{"formula": "a free-standing (-111) film of 6 cation layers cut from monoclinic (P21/c) Hf0.5Zr0.5O2", "case": "Hf and Zr in alternate planes, bare, doped with 1 Ge for Hf per 44 Å² cell, dopants in the second cation layer", "xc": "one-shot HSE06 on r2SCAN+rVV10 orbitals and geometries", "remark": "not checked against measurements", "Ge solution energy with rutile GeO2 as reactant and monoclinic HfO2 as product [eV per Ge]": 1.101}
{"formula": "isolated slab with 6 metal-atom layers built from bulk P42/nmc ZrO2 in the (101) orientation", "case": "indexed on a 3.6 × 3.6 × 5.2 Å cell, bare, doped with 1 Ge for Zr per 45 Å² cell, dopants in the outermost cation layer", "xc": "r2SCAN on r2SCAN+rVV10 geometries", "remark": "not checked against measurements", "Ge solution energy with rutile GeO2 as reactant and monoclinic ZrO2 as product [eV per Ge]": 0.256, "change in vacuum-level offset upon doping (face nearer the dopants minus far face) [eV]": 0.01}